Calculated properties

crystal	space group	system	theory	result
Fe1 Ge2 Mn1 Y1	I-4m2, No. 119	-	DFT-PBEsol	density of states within about 0.4 eV of the Fermi level 0.621 states/eV per atom; spin polarisation near the Fermi level -22.83 %; largest spin moment on one atom 2.301 μB
Ag1 Al2 Co4 Cu1	Cmmm, No. 65	-	PBEsol+SOC	density of states within about 0.4 eV of the Fermi level 1.290 states/eV per atom; largest spin moment on one atom 1.117 μB; largest orbital moment on one atom, in size 0.089 μB
Ga1 Pt1 Sn2 Sr1	Fmm2, No. 42	-	DFT-PBEsol	density of states within about 0.4 eV of the Fermi level 0.338 states/eV per atom; highest zone-centre vibration of the computed cell 221.9 cm⁻¹
Ag1 Ga2 Rh3	P4/mmm, No. 123	-	optB86b-vdW	density of states within about 0.4 eV of the Fermi level 0.499 states/eV per atom
Al1 Ga1 Sc6 Si4	C2/m, No. 12	-	DFT-PBEsol	density of states within about 0.4 eV of the Fermi level 0.554 states/eV per atom; shear modulus (Hill average) 62.73 GPa; Young's modulus (Hill average) 155.0 GPa; highest zone-centre vibration of the computed cell 394.5 cm⁻¹; energy of mixing from Sc3AlSi2 and Sc3GaSi2 in the Immm structure 0.069 meV/atom; Poisson's ratio (Hill average) 0.236
Ga2 In1 Sr1 Zn1	C2, No. 5	-	r²SCAN+rVV10+SOC	density of states within about 0.4 eV of the Fermi level 0.282 states/eV per atom
TiSn3S6Te2	P3m1	-3% uniaxial strain along [11-20]	mTASK	density of states within about 0.4 eV of the Fermi level 0.195 states/eV per atom
Si1 Sn2	C2/m, No. 12	-	DFT (r2SCAN)	density of states within about 0.4 eV of the Fermi level 0.093 states/eV per atom; highest zone-centre vibration of the computed cell 382.9 cm⁻¹
Ga1 Hf2 In3 Pd6	Cmmm, No. 65	-	SOGGA11	density of states within about 0.4 eV of the Fermi level 0.365 states/eV per atom
ZrIrSi	Pnma	-	DFT (r2SCAN)	density of states within about 0.4 eV of the Fermi level 0.501 states/eV per atom; shear modulus (Hill average) 120.0 GPa; Young's modulus (Hill average) 303.9 GPa; Poisson's ratio (Hill average) 0.266; longitudinal speed of sound in a polycrystal 5.921 km/s; transverse speed of sound in a polycrystal 3.344 km/s
Co2 Fe1 Ga4	I4/mmm, No. 139	-	BEEF-vdW	density of states within about 0.4 eV of the Fermi level 0.602 states/eV per atom; largest spin moment on one atom 0.000 μB
Ag1 In2 Sn2	Fmm2, No. 42	-	hybrid DFT (HSE06)	density of states within about 0.4 eV of the Fermi level 0.398 states/eV per atom
Ag1 P1 S1	Pnma, No. 62	under an applied pressure of 1.5 GPa	DFT (LDA)	density of states within about 0.4 eV of the Fermi level 0.077 states/eV per atom
La4 Pb1 Rh4 Si3	I4mm, No. 107	-	r²SCAN+SOC	density of states within about 0.4 eV of the Fermi level 0.810 states/eV per atom
Au8 Fe1 Mn1 Sc2	I4/mmm, No. 139	-	AM05	density of states within about 0.4 eV of the Fermi level 0.540 states/eV per atom; spin polarisation near the Fermi level -30.69 %; largest spin moment on one atom 4.072 μB
N6 W5 Zr1	P-3m1, No. 164	-	WC	density of states within about 0.4 eV of the Fermi level 0.559 states/eV per atom
Ca1 Cd1 Ge1	P4/nmm, No. 129	-	HISS+SOC	density of states within about 0.4 eV of the Fermi level 0.113 states/eV per atom
Nb1 Ni1 Pt1	C2/c, No. 15	-	DFT (r2SCAN)	density of states within about 0.4 eV of the Fermi level 0.661 states/eV per atom; shear modulus (Hill average) 85.55 GPa; Young's modulus (Hill average) 229.1 GPa; highest zone-centre vibration of the computed cell 275.3 cm⁻¹; Poisson's ratio (Hill average) 0.339; longitudinal speed of sound in a polycrystal 5.136 km/s
As1 Ga4 N3	Cm, No. 8	-	r²SCAN+SOC	density of states within about 0.4 eV of the Fermi level 0.053 states/eV per atom
As3 Cu1 Pb2	Cc, No. 9	+3% (010) biaxial strain	DFT-PBEsol	density of states within about 0.4 eV of the Fermi level 0.298 states/eV per atom; mean in-plane stress, positive in tension 2.381 GPa
Ti2PSe2	C2/m	-	r²SCAN+D3(BJ)	density of states within about 0.4 eV of the Fermi level 0.374 states/eV per atom
TiPt3S3Se5	Pm	-	rVV10	density of states within about 0.4 eV of the Fermi level 0.296 states/eV per atom
Hf1 N2 V1	P-6, No. 174	-	LDA (VWN)	density of states within about 0.4 eV of the Fermi level 0.626 states/eV per atom
BaCuO2	Cmmm	-	DFT-PBEsol	density of states within about 0.4 eV of the Fermi level 0.313 states/eV per atom